Relaxed structures from a DFT study of these cases:
- tricarbonyl(trimethylenemethane)ruthenium adsorbed on a full inhibitor layer of butyltrihydroxysilane (bound by Si(nBu)(OH)3 → SiC4H11O3* + ½ H2; 5.4 per nm²) on bare Cu(111)
- the reaction Ru(tmm)(CO)3 → Ru(tmm)(CO)2* + CO* (Ru(tmm)(CO)3 = tricarbonyl(trimethylenemethane)ruthenium) at a full inhibitor layer of butyltrihydroxysilane (bound by Si(nBu)(OH)3 → SiC4H11O3* + ½ H2; 5.4 per nm²) on bare Cu(111)
- the reaction Ru(tmm)(CO)3 → Ru(CO)3* + tmm* (Ru(tmm)(CO)3 = tricarbonyl(trimethylenemethane)ruthenium) at a full inhibitor layer of butyltrihydroxysilane (bound by Si(nBu)(OH)3 → SiC4H11O3* + ½ H2; 5.4 per nm²) on bare Cu(111)
- the reaction [C4H11O3Si]* + Ru(tmm)(CO)3 → [C4H11O3Si]Ru(tmm)(CO)2* + CO (Ru(tmm)(CO)3 = tricarbonyl(trimethylenemethane)ruthenium) at a full inhibitor layer of butyltrihydroxysilane (bound by Si(nBu)(OH)3 → SiC4H11O3* + ½ H2; 5.4 per nm²) on bare Cu(111)
- tricarbonyl(trimethylenemethane)ruthenium adsorbed on a full inhibitor layer of butyltrihydroxysilane (bound by Si(nBu)(OH)3 → SiC4H11O3* + ½ H2; 5.4 per nm²), less one molecule per cell, on bare Cu(111)
- the reaction Ru(tmm)(CO)3 → Ru(CO)3* + tmm* (Ru(tmm)(CO)3 = tricarbonyl(trimethylenemethane)ruthenium) at a full inhibitor layer of butyltrihydroxysilane (bound by Si(nBu)(OH)3 → SiC4H11O3* + ½ H2; 5.4 per nm²), less one molecule per cell, on bare Cu(111)
- the reaction [C4H10O3Si]* + Ru(tmm)(CO)3 → [C4H10O3Si]Ru(tmm)(CO)2* + CO (Ru(tmm)(CO)3 = tricarbonyl(trimethylenemethane)ruthenium) at a full inhibitor layer of butyltrihydroxysilane (bound by Si(nBu)(OH)3 → SiC4H11O3* + ½ H2; 5.4 per nm²), less one molecule per cell, on bare Cu(111)
- the reaction Ru(tmm)(CO)3 → Ru(tmm)(CO)2* + CO* (Ru(tmm)(CO)3 = tricarbonyl(trimethylenemethane)ruthenium) at a full inhibitor layer of butyltrihydroxysilane (bound by Si(nBu)(OH)3 → SiC4H11O3* + ½ H2; 5.4 per nm²), less one molecule per cell, on bare Cu(111)

They can include metastable forms and reference structures, such as a clean host or a free molecule. Learned potentials proposed many of the starting structures, and made any amorphous part.

A slab (C39Cu108H94O27RuSi8), relaxed in r2SCAN+rVV10 with the first 54 atoms held:
277
Lattice="13.0813 0 0 -6.5407 11.3288 0 0 0 32.5" pbc="T T F"
Cu 2.907 0 6
Cu 7.267 0 6
Cu 11.628 0 6
Cu 0.727 1.259 6
Cu 5.087 1.259 6
Cu 9.448 1.259 6
Cu -1.454 2.518 6
Cu 2.907 2.518 6
Cu 7.267 2.518 6
Cu 0.727 3.776 6
Cu 5.087 3.776 6
Cu 9.448 3.776 6
Cu -1.454 5.035 6
Cu 2.907 5.035 6
Cu 7.267 5.035 6
Cu -3.634 6.294 6
Cu 0.727 6.294 6
Cu 5.087 6.294 6
Cu -1.454 7.553 6
Cu 2.907 7.553 6
Cu 7.267 7.553 6
Cu -3.634 8.811 6
Cu 0.727 8.811 6
Cu 5.087 8.811 6
Cu -5.814 10.07 6
Cu -1.453 10.07 6
Cu 2.907 10.07 6
Cu 1.454 0 8.056
Cu 5.814 0 8.056
Cu 10.174 0 8.056
Cu -0.727 1.259 8.056
Cu 3.634 1.259 8.056
Cu 7.994 1.259 8.056
Cu 1.454 2.518 8.056
Cu 5.814 2.518 8.056
Cu 10.174 2.518 8.056
Cu -0.727 3.776 8.056
Cu 3.634 3.776 8.056
Cu 7.994 3.776 8.056
Cu -2.907 5.035 8.056
Cu 1.454 5.035 8.056
Cu 5.814 5.035 8.056
Cu -0.727 6.294 8.056
Cu 3.634 6.294 8.056
Cu 7.994 6.294 8.056
Cu -2.907 7.553 8.056
Cu 1.454 7.553 8.056
Cu 5.814 7.553 8.056
Cu -5.087 8.811 8.056
Cu -0.727 8.811 8.056
Cu 3.634 8.811 8.056
Cu -2.907 10.07 8.056
Cu 1.454 10.07 8.056
Cu 5.814 10.07 8.056
Cu 4.336 0.001 10.081
Cu 13.049 0.002 10.114
Cu 6.546 1.248 10.104
Cu 10.896 1.228 10.105
Cu -0.026 2.478 10.123
Cu 4.354 2.535 10.128
Cu 8.698 2.502 10.068
Cu 10.91 3.739 10.079
Cu 2.197 3.759 10.119
Cu 0.01 5.01 10.057
Cu 4.35 5.013 10.127
Cu 8.723 5.037 10.119
Cu -2.185 6.267 10.092
Cu 2.163 6.269 10.14
Cu 6.559 6.278 10.123
Cu -0.022 7.51 10.119
Cu 4.35 7.534 10.068
Cu 8.712 7.532 10.092
Cu -2.174 8.801 10.094
Cu 2.159 8.78 10.118
Cu 6.508 8.784 10.092
Cu -0.003 10.044 10.097
Cu 4.333 10.047 10.138
Cu -4.371 10.074 10.071
Cu 2.148 11.287 10.116
Cu 2.167 1.258 10.162
Cu 6.547 3.77 10.167
Cu 9.42 1.21 12.041
Cu 5.07 1.286 12.048
Cu 0.742 3.698 12.044
Cu 9.46 3.741 12.042
Cu -1.426 4.932 12.043
Cu -3.657 8.834 12.047
Cu 7.239 10.069 12.029
Cu 5.125 6.274 12.058
Cu 2.928 7.507 12.106
Cu -1.507 7.57 12.132
Cu 7.284 7.599 12.144
Cu 0.694 8.7 12.128
Cu 5.081 8.781 12.144
Cu -1.485 10.09 12.079
Cu 0.698 1.226 12.214
Cu 2.931 2.504 12.224
Cu 7.309 2.477 12.175
Cu 11.585 2.454 12.189
Cu 5.141 3.801 12.232
Cu 2.908 5.028 12.186
Cu 7.343 5.064 12.214
Cu 0.696 6.203 12.176
Cu -3.584 6.283 12.163
Cu 2.81 10.047 12.172
Cu -3.652 11.298 12.167
Cu 0.682 11.298 12.172
Cu 5.045 11.257 12.194
O -0.459 5.351 13.784
O 4.296 8.005 13.813
O -0.542 10.871 13.802
O -2.54 7.029 13.857
O 7.609 8.034 14.039
O 7.62 2.413 14.094
O 11.126 2.451 14.086
O 2.779 5.257 14.111
O 0.083 8.328 14.122
O 7.949 5.373 14.239
O 2.421 9.835 14.225
O -3.662 11.079 14.211
O 0.703 1.242 14.316
O 3.085 2.581 14.312
O 5.459 4.008 14.312
O 4.897 11.117 14.271
H 8.856 5.01 14.506
H 0.732 2.19 14.643
H 3.934 2.183 14.646
H 10.626 3.729 14.621
H 5.545 4.947 14.635
H 0.876 7.887 14.587
H -3.066 10.336 14.567
H 5.729 10.717 14.641
H 2.503 10.761 14.626
H 5.593 0.831 14.711
H 8.607 1.514 14.725
H 0.371 4.309 14.691
Si -1.708 5.894 14.701
H 5.24 7.041 14.7
H -2.43 8.391 14.651
H 2.403 6.513 14.767
H 7.364 9.301 14.752
O 10.298 4.652 14.924
Si 3.276 8.599 14.93
Si -0.573 9.648 14.874
Si 10.883 1.173 15.028
Si 7.445 6.759 15.012
O 9.27 0.852 15.148
Si 6.429 2.881 15.066
Si 2.572 3.978 15.061
O -2.171 9.255 15.108
Si 1.589 0.136 15.159
O 0.948 3.667 15.202
O 5.833 6.441 15.234
O 2.155 7.417 15.202
O 5.35 1.632 15.252
O 7.139 10.17 15.262
H -0.104 6.798 16.33
C -1.14 6.446 16.394
H 5.079 9.299 16.442
H 0.882 10.857 16.435
H -4.002 7.764 16.483
C 0.214 9.993 16.523
H 8.09 3.738 16.608
H 4.142 4.96 16.607
C 8.344 6.962 16.627
C 4 9.143 16.551
C 11.625 1.303 16.734
H -0.745 2.137 16.741
C 7.018 3.524 16.711
C 3.407 4.153 16.714
H -1.737 7.307 16.712
H 0.864 9.134 16.741
C 2.107 0.785 16.815
H 3.173 1.038 16.751
H 8.928 6.052 16.811
H 3.577 10.135 16.759
H 12.221 0.396 16.898
H 3.993 3.242 16.884
H 6.536 4.495 16.879
H 1.585 1.738 16.961
H -0.571 4.517 17.188
H -2.243 4.934 17.487
C -1.229 5.351 17.46
H -1.302 11.124 17.577
H 4.285 7.301 17.653
H 6.968 8.222 17.726
H -1.499 9.387 17.707
C -0.747 10.186 17.701
H 9.812 0.743 17.796
H 2.665 7.951 17.786
C 3.723 8.237 17.756
C 10.643 1.452 17.902
H 7.369 1.718 17.855
H 10.184 2.449 17.879
C 6.79 2.645 17.943
H 2.04 5.385 17.856
C 7.5 7.273 17.865
H 5.739 2.337 18.001
H 1.764 3.666 18.048
C 2.553 4.421 17.954
H 6.723 6.509 17.996
H -4.031 10.34 17.992
H -5.706 10.849 18.043
C -4.676 11.227 18.038
H 0.13 6.306 18.834
C -0.861 5.838 18.856
H -3.993 8.15 19.015
H 5.145 9.226 19.022
C -0.023 10.189 19.042
H 0.725 10.992 19.047
H 4.169 5.208 19.119
C 8.349 7.346 19.131
C 4.09 8.928 19.063
H 0.536 9.251 19.145
H 3.516 9.86 19.132
H 11.787 0.233 19.237
C 11.323 1.225 19.247
C 7.171 3.368 19.232
H 8.241 3.609 19.205
C 3.413 4.419 19.215
H 8.923 6.416 19.225
H -1.562 6.626 19.162
C 2.126 0.659 19.332
H 3.163 1.018 19.329
H 1.498 1.559 19.339
H 3.969 3.475 19.254
H 6.647 4.332 19.26
H -0.938 1.94 19.36
H -0.155 3.928 19.558
H -1.863 4.219 19.882
C -0.878 4.691 19.853
H -1.538 11.286 20.138
H -1.696 9.533 20.249
C -0.973 10.355 20.218
H 4.422 7.159 20.272
C 3.833 8.079 20.297
H 6.886 8.452 20.287
H 9.574 0.588 20.356
C 10.372 1.332 20.43
C 7.523 7.57 20.388
H 2.78 7.799 20.361
H 7.336 1.602 20.484
H 9.898 2.316 20.473
C 6.842 2.576 20.489
C 2.629 4.601 20.506
H 2.015 5.504 20.472
H 5.766 2.398 20.565
H 6.875 6.712 20.585
H -4.087 10.251 20.587
H -5.736 10.872 20.632
C -4.684 11.166 20.581
H 1.962 3.753 20.68
H -0.626 5.002 20.869
H 4.094 8.613 21.213
H -0.443 10.37 21.173
H 8.151 7.721 21.268
H 10.89 1.17 21.378
H 7.159 3.106 21.389
H 3.297 4.683 21.367
O 0.35 7.613 21.352
H 2.093 0.391 21.491
O 9.393 5.17 21.699
C -0.508 7.37 22.069
C -2.996 5.869 22.283
C -2.808 8.581 23.284
O -3.38 9.572 23.288
Ru -1.836 6.935 23.372
H 0.328 5.198 24.043
H -1.248 4.263 24.185
C -0.73 5.21 24.276
H 0.485 7.491 24.937
C -0.576 7.454 25.148
C -1.221 6.178 25.207
H 9.876 5.303 25.278
C -2.644 6.226 25.34
H -0.972 8.266 25.744
H -3.084 7.013 25.94

A slab (C39Cu108H94O27RuSi8), relaxed in r2SCAN+rVV10 with the first 54 atoms held:
277
Lattice="13.0813 0 0 -6.5407 11.3288 0 0 0 32.5" pbc="T T F"
Cu 2.907 0 6
Cu 7.267 0 6
Cu 11.628 0 6
Cu 0.727 1.259 6
Cu 5.087 1.259 6
Cu 9.448 1.259 6
Cu -1.454 2.518 6
Cu 2.907 2.518 6
Cu 7.267 2.518 6
Cu 0.727 3.776 6
Cu 5.087 3.776 6
Cu 9.448 3.776 6
Cu -1.454 5.035 6
Cu 2.907 5.035 6
Cu 7.267 5.035 6
Cu -3.634 6.294 6
Cu 0.727 6.294 6
Cu 5.087 6.294 6
Cu -1.454 7.553 6
Cu 2.907 7.553 6
Cu 7.267 7.553 6
Cu -3.634 8.811 6
Cu 0.727 8.811 6
Cu 5.087 8.811 6
Cu -5.814 10.07 6
Cu -1.453 10.07 6
Cu 2.907 10.07 6
Cu 1.454 0 8.056
Cu 5.814 0 8.056
Cu 10.174 0 8.056
Cu -0.727 1.259 8.056
Cu 3.634 1.259 8.056
Cu 7.994 1.259 8.056
Cu 1.454 2.518 8.056
Cu 5.814 2.518 8.056
Cu 10.174 2.518 8.056
Cu -0.727 3.776 8.056
Cu 3.634 3.776 8.056
Cu 7.994 3.776 8.056
Cu -2.907 5.035 8.056
Cu 1.454 5.035 8.056
Cu 5.814 5.035 8.056
Cu -0.727 6.294 8.056
Cu 3.634 6.294 8.056
Cu 7.994 6.294 8.056
Cu -2.907 7.553 8.056
Cu 1.454 7.553 8.056
Cu 5.814 7.553 8.056
Cu -5.087 8.811 8.056
Cu -0.727 8.811 8.056
Cu 3.634 8.811 8.056
Cu -2.907 10.07 8.056
Cu 1.454 10.07 8.056
Cu 5.814 10.07 8.056
Cu 13.066 0.009 10.122
Cu 6.55 1.241 10.095
Cu 10.911 1.231 10.103
Cu -0.003 2.483 10.117
Cu 4.364 2.526 10.129
Cu 8.71 2.494 10.054
Cu 10.916 3.747 10.091
Cu 2.206 3.753 10.122
Cu 6.55 3.764 10.148
Cu 0.004 5.014 10.063
Cu 4.35 5.011 10.111
Cu 8.712 5.015 10.081
Cu -2.2 6.265 10.109
Cu 2.153 6.256 10.111
Cu 6.549 6.274 10.098
Cu -0.029 7.518 10.129
Cu 4.346 7.547 10.069
Cu 8.723 7.536 10.094
Cu -2.207 8.801 10.143
Cu 2.144 8.799 10.113
Cu 6.501 8.803 10.077
Cu -0.017 10.038 10.104
Cu -4.365 10.06 10.104
Cu -2.201 11.32 10.088
Cu 2.15 11.283 10.108
Cu 2.186 1.248 10.171
Cu 4.337 10.053 10.157
Cu 9.447 1.199 12.025
Cu 0.762 3.721 12.044
Cu 9.466 3.71 12.037
Cu 5.09 6.293 12.047
Cu 2.877 7.525 12.044
Cu 7.216 10.085 12.044
Cu 5.097 1.271 12.055
Cu 7.328 2.461 12.14
Cu -1.422 4.959 12.079
Cu 9.456 6.199 12.131
Cu -1.551 7.541 12.144
Cu 7.217 7.584 12.056
Cu -1.47 10.065 12.109
Cu 0.718 11.292 12.147
Cu 0.739 1.256 12.224
Cu 2.97 2.525 12.23
Cu 11.612 2.48 12.164
Cu 5.161 3.799 12.209
Cu 7.306 5.045 12.181
Cu 2.923 5.055 12.177
Cu 0.705 6.229 12.167
Cu 0.675 8.709 12.166
Cu -3.706 8.785 12.185
Cu 5.037 8.772 12.177
Cu 2.838 10.037 12.193
Cu -3.62 11.285 12.182
Cu 5.064 11.296 12.209
O -0.278 5.399 13.802
O 8.047 8.223 13.794
O -0.345 11.011 13.815
O 8.472 5.589 13.871
O 7.879 2.54 14.028
O 3.014 5.353 14.098
O -2.175 7.207 14.136
O 4.793 8.352 14.063
O -3.486 11.064 14.108
O 11.414 2.582 14.205
O 5.748 4.166 14.244
O 0.304 8.476 14.223
O 0.891 1.343 14.311
O 3.314 2.683 14.31
O 2.654 9.971 14.266
O 5.083 11.28 14.309
H 5.883 5.129 14.521
H 0.971 2.277 14.648
H 4.171 2.288 14.632
H 11.074 3.471 14.562
H 5.66 7.294 14.632
H -2.154 8.113 14.602
H 1.144 8.079 14.624
H 5.92 10.83 14.637
H 2.723 10.891 14.638
H 5.835 0.979 14.693
H 8.851 1.687 14.74
H 0.631 4.392 14.709
H 9.712 4.997 14.655
H 2.729 6.657 14.73
Si 7.904 6.875 14.722
H 7.562 9.451 14.681
H -2.574 10.119 14.78
Si -1.352 5.978 14.878
Si -0.332 9.834 14.936
Si 6.695 3.03 15.009
O 6.294 6.562 14.962
Si 3.577 8.795 15.017
Si 1.841 0.193 15.057
Si 2.822 4.085 15.066
O -2.489 4.786 15.106
O 9.489 1.057 15.25
Si 11.106 1.271 15.151
O 5.612 1.795 15.228
O 2.488 7.563 15.152
O -1.915 9.46 15.222
O -5.787 10.275 15.191
O 1.2 3.779 15.251
H -3.625 7.875 16.341
H 0.426 6.654 16.42
C 8.691 7.092 16.405
H 1.195 11.043 16.431
H 8.391 3.912 16.502
C -0.654 6.494 16.52
C 0.521 10.187 16.549
H 3.465 1.045 16.634
C 7.321 3.701 16.627
H 4.403 5.075 16.612
C 2.399 0.802 16.724
C 3.673 4.261 16.711
H 9.225 6.17 16.661
H -1.083 7.482 16.738
H 1.171 9.325 16.748
C 4.096 9.375 16.708
H 5.174 9.575 16.685
C 11.91 1.407 16.814
H -0.422 2.205 16.755
H 6.844 4.676 16.786
H 1.893 1.755 16.919
H 4.264 3.351 16.873
H 3.612 10.343 16.887
H 12.474 0.481 16.982
H 7.269 8.411 17.373
C 7.724 7.427 17.545
H -0.4 4.623 17.581
H 6.892 6.713 17.557
H 5.616 0.021 17.666
H -2.005 5.312 17.738
C -0.939 5.57 17.708
H 7.687 1.909 17.787
H 4.375 7.536 17.823
H 2.726 8.122 17.838
H -1.15 9.62 17.818
H -3.752 10.296 17.807
C -0.383 10.402 17.768
H 10.533 2.645 17.939
C 7.115 2.84 17.875
C 2.803 4.504 17.946
H 2.298 5.474 17.863
C 3.772 8.451 17.887
C -4.345 11.211 17.93
H 10.16 0.936 18.013
C 10.992 1.651 18.014
H 6.063 2.54 17.958
H 2.005 3.754 18.004
H -5.391 10.884 17.994
C 8.406 7.414 18.909
H -3.87 8.158 18.923
C -0.55 6.21 19.036
H 0.517 6.464 19.015
H 1.191 11.173 19.012
H 8.593 3.809 19.1
H 8.892 6.441 19.054
H -1.087 7.16 19.143
H 0.956 9.441 19.134
C 0.419 10.395 19.064
C 2.587 0.579 19.229
H 3.644 0.864 19.168
C 7.521 3.574 19.15
C 3.626 4.46 19.229
H 7.002 4.54 19.178
H 4.389 5.248 19.189
C 4.018 9.141 19.223
H 2.025 1.518 19.304
C 11.753 1.534 19.329
H -0.513 2.268 19.334
H 4.174 3.51 19.256
H 5.068 9.452 19.273
H 3.429 10.065 19.251
H 12.234 0.55 19.37
H 6.937 8.646 19.912
C 7.428 7.68 20.043
H -0.332 4.356 20.138
H 6.645 6.916 20.066
C -0.852 5.313 20.226
H 5.581 0.22 20.276
H -1.924 5.104 20.285
C -0.44 10.589 20.303
H 7.712 1.817 20.41
C 7.211 2.787 20.415
H 4.243 7.348 20.424
H 2.608 8.008 20.413
C 3.668 8.277 20.425
H -1.196 9.805 20.376
H -3.672 10.109 20.409
C 10.866 1.726 20.549
H 6.137 2.602 20.5
H 10.355 2.69 20.51
C 2.791 4.6 20.493
H 2.223 5.532 20.492
C -4.197 11.064 20.471
H 10.097 0.949 20.597
H 2.075 3.778 20.577
H -5.262 10.847 20.591
H 7.917 7.693 21.018
H -0.549 5.768 21.172
H 0.157 10.562 21.218
H 7.525 3.318 21.316
H 2.683 0.244 21.375
H 3.414 4.591 21.39
O -2.499 7.894 21.424
H 3.87 8.794 21.366
H 11.439 1.687 21.477
H 9.645 4.346 21.996
H 7.645 5.722 22.33
C -2.758 7.337 22.391
C 9.792 4.33 23.068
H 10.547 3.644 23.433
C 7.831 5.689 23.397
C 8.691 4.671 23.914
H 7.043 6.08 24.029
Ru -3.192 6.372 23.979
C -1.398 6.254 24.633
O -0.329 6.142 25.023
C -3.725 7.89 25.018
C 9.007 4.79 25.303
O -4.079 8.776 25.648
H 9.743 4.119 25.73
H 8.249 5.159 25.982

A slab (C35Cu108H83O24RuSi7), relaxed in r2SCAN+rVV10 with the first 54 atoms held:
258
Lattice="13.0813 0 0 -6.5407 11.3288 0 0 0 32.5" pbc="T T F"
Cu 2.907 0 6
Cu 7.267 0 6
Cu 11.628 0 6
Cu 0.727 1.259 6
Cu 5.087 1.259 6
Cu 9.448 1.259 6
Cu -1.454 2.518 6
Cu 2.907 2.518 6
Cu 7.267 2.518 6
Cu 0.727 3.776 6
Cu 5.087 3.776 6
Cu 9.448 3.776 6
Cu -1.454 5.035 6
Cu 2.907 5.035 6
Cu 7.267 5.035 6
Cu -3.634 6.294 6
Cu 0.727 6.294 6
Cu 5.087 6.294 6
Cu -1.454 7.553 6
Cu 2.907 7.553 6
Cu 7.267 7.553 6
Cu -3.634 8.811 6
Cu 0.727 8.811 6
Cu 5.087 8.811 6
Cu -5.814 10.07 6
Cu -1.453 10.07 6
Cu 2.907 10.07 6
Cu 1.454 0 8.056
Cu 5.814 0 8.056
Cu 10.174 0 8.056
Cu -0.727 1.259 8.056
Cu 3.634 1.259 8.056
Cu 7.994 1.259 8.056
Cu 1.454 2.518 8.056
Cu 5.814 2.518 8.056
Cu 10.174 2.518 8.056
Cu -0.727 3.776 8.056
Cu 3.634 3.776 8.056
Cu 7.994 3.776 8.056
Cu -2.907 5.035 8.056
Cu 1.454 5.035 8.056
Cu 5.814 5.035 8.056
Cu -0.727 6.294 8.056
Cu 3.634 6.294 8.056
Cu 7.994 6.294 8.056
Cu -2.907 7.553 8.056
Cu 1.454 7.553 8.056
Cu 5.814 7.553 8.056
Cu -5.087 8.811 8.056
Cu -0.727 8.811 8.056
Cu 3.634 8.811 8.056
Cu -2.907 10.07 8.056
Cu 1.454 10.07 8.056
Cu 5.814 10.07 8.056
Cu 10.884 1.228 10.085
Cu 6.494 1.26 10.102
Cu 0.014 2.501 10.098
Cu 8.714 2.492 10.119
Cu 2.182 3.749 10.086
Cu 6.521 3.748 10.096
Cu 10.894 3.782 10.1
Cu -0.028 5.031 10.101
Cu 4.361 5.011 10.118
Cu 8.735 5.021 10.107
Cu 2.17 6.275 10.058
Cu 6.531 6.286 10.096
Cu -0.01 7.522 10.092
Cu 4.377 7.544 10.108
Cu 8.71 7.513 10.107
Cu -2.164 8.8 10.11
Cu 2.178 8.818 10.064
Cu 6.528 8.781 10.113
Cu 4.374 10.042 10.119
Cu -4.367 10.061 10.077
Cu -0.037 10.06 10.075
Cu 2.169 11.321 10.061
Cu 6.513 11.327 10.128
Cu 2.17 1.234 10.172
Cu 4.336 2.501 10.161
Cu -2.195 6.278 10.165
Cu -2.205 11.305 10.179
Cu 11.617 2.495 12.036
Cu 7.268 5.003 12.036
Cu 2.895 7.572 12.031
Cu -3.618 8.779 12.036
Cu 0.741 8.821 12.047
Cu 0.698 11.32 12.023
Cu 9.423 1.234 12.131
Cu 7.25 2.474 12.138
Cu 0.688 3.748 12.074
Cu 9.432 3.721 12.127
Cu 2.935 5.045 12.062
Cu 5.07 6.281 12.13
Cu 0.721 6.354 12.11
Cu -1.439 7.549 12.149
Cu 7.279 7.545 12.139
Cu 2.857 10.032 12.078
Cu 7.256 10.043 12.059
Cu 0.668 1.241 12.209
Cu 5.038 1.232 12.213
Cu 2.855 2.494 12.208
Cu 5.11 3.75 12.187
Cu -1.454 4.986 12.216
Cu 9.441 6.272 12.23
Cu 5.08 8.819 12.232
Cu -1.431 10.049 12.234
Cu -3.678 11.264 12.223
Cu 5.078 11.312 12.195
O 1.502 5.155 13.491
O 3.479 11.298 13.618
O 9.592 3.483 14.17
O 5.19 3.767 14.244
O 4.899 6.217 14.203
O -0.803 7.439 14.156
O 7.272 7.459 14.174
O -1.005 10.057 14.233
O -4.222 10.699 14.236
O 0.467 1.161 14.271
O -1.429 5.017 14.317
O 9.313 6.167 14.297
O 5.065 8.784 14.251
O 4.963 1.209 14.415
O 2.736 3.038 14.41
H 8.722 3.093 14.448
H 3.692 3.336 14.401
H 5.092 5.239 14.395
H -1.008 6.456 14.363
H 8.043 6.816 14.389
H 5.148 0.234 14.545
O 7.373 2.295 14.492
H 3.415 8.638 14.562
H -3.794 9.865 14.576
H 7.611 1.313 14.65
H 0.343 2.086 14.663
O 2.512 9.009 14.723
H 0.401 10.646 14.658
Si 1.732 4.28 14.84
Si 5.772 7.466 14.847
H -0.46 4.065 14.897
Si 10.13 4.894 14.868
H -3.329 7.676 14.907
Si 2.731 10.628 14.912
Si 5.808 2.494 15.001
O 1.181 11.201 14.971
Si -1.34 8.713 15.061
H 6.015 9.875 15.084
Si 1.185 0.046 15.248
O 0.338 3.508 15.227
O -2.983 8.561 15.198
O 6.649 10.276 15.735
H 3.459 5.443 16.082
C 2.4 5.242 16.277
H 1.921 6.229 16.317
H 2.813 1.374 16.438
H 4.613 11 16.43
H 0.571 8.722 16.512
C 3.526 11.064 16.526
H 11.107 2.807 16.672
C 9.961 4.655 16.708
H 7.948 6.583 16.741
C 5.912 7.312 16.701
C -0.507 8.726 16.713
C 1.977 0.744 16.76
H 9.843 0.785 16.76
C 5.768 2.711 16.842
H 7.805 8.323 16.832
H 8.95 4.249 16.873
H 6.212 3.698 17.038
H 5.444 6.372 17.016
H -0.73 6.607 17.12
H 4.723 2.792 17.17
H -3.097 5.613 17.238
C 7.364 7.392 17.194
H 5.322 8.114 17.162
H -0.715 9.68 17.215
H -3.375 10.31 17.199
H 1.263 1.4 17.273
H 7.525 1.527 17.305
C -2.081 3.7 17.301
H -1.097 4.18 17.278
H 3.126 9.104 17.357
H 6.019 0.675 17.535
H 2.509 3.438 17.48
C 2.24 4.494 17.606
C -0.867 7.566 17.641
C 6.499 1.653 17.673
C 3.05 10.155 17.666
C -4.072 10.982 17.719
H 1.183 4.486 17.896
H -1.931 7.617 17.905
H 1.984 10.325 17.866
H -4.915 10.355 18.028
H 4.134 5.044 18.441
H 3.961 0.888 18.642
H 1.029 7.469 18.636
H 12.046 1.564 18.696
H 9.764 2.681 18.736
C 10.696 3.262 18.728
C 3.08 5.063 18.743
C 7.522 7.313 18.711
H 4.908 10.183 18.73
H 7.818 5.175 18.808
H 2.828 6.118 18.898
C -0.027 7.555 18.913
C 3.846 10.346 18.949
C 3.153 0.219 18.956
H 8.556 7.576 18.967
H 6.152 5.67 19.131
C 6.542 1.992 19.159
H 6.886 8.077 19.178
H 10.309 0.061 19.273
C -1.249 2.436 19.319
H 7.08 2.937 19.293
H 10.51 4.146 19.349
C 7.199 5.94 19.285
H -2.079 9.862 19.34
H -0.331 3.026 19.381
H -0.317 5.462 19.392
H -0.126 8.527 19.413
H 2.437 0.839 19.506
H 5.522 2.175 19.519
H 8.233 0.741 19.676
H 3.536 8.372 19.791
H 3.173 3.231 19.891
C -0.415 6.439 19.872
C -2.834 10.457 19.862
H 0.131 11.276 19.866
C 7.198 0.898 19.988
C 2.906 4.281 20.037
C 3.392 9.42 20.067
H -1.453 6.546 20.196
H -3.626 9.77 20.17
H 11.599 2.075 20.323
H 2.329 9.56 20.284
H 1.867 4.312 20.376
H 7.391 5.89 20.359
O -6.278 10.885 20.46
H 3.532 4.68 20.836
H 0.216 6.436 20.764
H -2.373 10.866 20.764
H 3.946 9.599 20.993
H 7.205 1.143 21.052
C 6.885 10.09 21.279
O 4.951 6.813 21.761
O -3.561 7.356 21.829
C 5.734 7.579 22.09
C -4.51 7.917 22.136
Ru 7.012 8.851 22.731
H 5.494 10.995 23.85
H -5.138 11.289 23.886
C 5.643 9.956 24.118
C -5.043 10.244 24.154
H 4.753 9.401 24.386
H -4.055 9.915 24.45
C 6.897 9.562 24.681
C 7.063 8.152 24.859
H 6.205 7.558 25.145
H 8.029 7.777 25.173
